At the optB88-vdW level, Ga substituting for Ge in MgPt7Ge2Bi2 in Fmmm (1 in 4) shows an electronic DOS in a window of about ±0.4 eV centered on the Fermi energy of 0.554 states/eV per atom.

According to r2SCAN, Pd substituting for Ru in SrRu2GeP in I4mm (1 in 10) has an electronic DOS in a window of about ±0.4 eV centered on the Fermi energy of 0.358 states/eV per atom.

According to r2SCAN, ZrTi₂Mo in No. 123 has an electronic DOS in a window of about ±0.4 eV centered on the Fermi energy of 1.391 states/eV per atom.

According to PBEsol, a neutral In antisite on the Co site (9-fold site) in La₃Co₂In₄ in No. 143 (simulation box of 27 atoms) has an electronic DOS in a window of about ±0.4 eV centered on the Fermi energy of 0.802 states/eV per atom.

According to HSE06, Sn on the Pd site in padmaite (PdBiSe) (sublattice concentration 1/8) has an electronic DOS in a window of about ±0.4 eV centered on the Fermi energy of 0.266 states/eV per atom.

At the PBEsol level, In on the Si site (site 2 of 5) in Ge₆Si₅C in No. 25 (sublattice concentration 1/20) shows an electronic DOS in a window of about ±0.4 eV centered on the Fermi energy of 0.115 states/eV per atom.

At the r2SCAN level, Ir on the Rh site in ScTiRh in No. 129 (sublattice concentration 1/8) shows an electronic DOS in a window of about ±0.4 eV centered on the Fermi energy of 0.833 states/eV per atom.

At the BEEF-vdW level, dititanium carbide (Ti₂C) in No. 62 shows an electronic DOS in a window of about ±0.4 eV centered on the Fermi energy of 0.726 states/eV per atom.

At the LDA level, Bi substituting for Mn in rock-salt MnN in Fm-3m (1 in 16) (remark: not the ground state) shows an electronic DOS in a window of about ±0.4 eV centered on the Fermi energy of 0.654 states/eV per atom, a spin polarisation of the electronic states near the Fermi level of 1.31 % and a largest atomic spin magnetic moment of 3.006 μ_B.

At the r2SCAN level, Cu on the Zn site in Ti₃Zn₂O in No. 213 (sublattice concentration 1/8) shows an electronic DOS in a window of about ±0.4 eV centered on the Fermi energy of 0.829 states/eV per atom.

At the r2SCAN+D4 level, As on the S site (site 3 of 3) in Ag₂GaS₃ in No. 9 (sublattice concentration 1/24) shows an electronic DOS in a window of about ±0.4 eV centered on the Fermi energy of 0.512 states/eV per atom.

At the LDA level, FeNiB in No. 62 shows an electronic DOS in a window of about ±0.4 eV centered on the Fermi energy of 0.663 states/eV per atom, a spin polarisation of the electronic states near the Fermi level of -40.54 % and a largest atomic spin magnetic moment of 2.201 μ_B.

According to PBEsol, In on the Al site in Pu₃Al in No. 99 (sublattice concentration 1/8) has an electronic DOS in a window of about ±0.4 eV centered on the Fermi energy of 2.473 states/eV per atom, a spin polarisation of the electronic states near the Fermi level of -0.45 %, a net μ_spin per cell of 0.170 μ_B and a largest atomic spin magnetic moment of 3.749 μ_B.

According to r2SCAN, Au on the Pd site (site 3 of 4) in CaMg₂Pd₉ in No. 123 (sublattice concentration 1/18) has an electronic DOS in a window of about ±0.4 eV centered on the Fermi energy of 0.744 states/eV per atom.

According to HSE06, Co₂NiCu₃ in No. 156 has an electronic DOS in a window of about ±0.4 eV centered on the Fermi energy of 0.359 states/eV per atom, a spin polarisation of the electronic states near the Fermi level of -37.86 % and a largest atomic spin magnetic moment of 2.169 μ_B.

At the rVV10 level, Cl substituting for Te (site 1 of 2) in Sn2S3Te in P1 (1 in 4) shows an electronic DOS in a window of about ±0.4 eV centered on the Fermi energy of 0.254 states/eV per atom.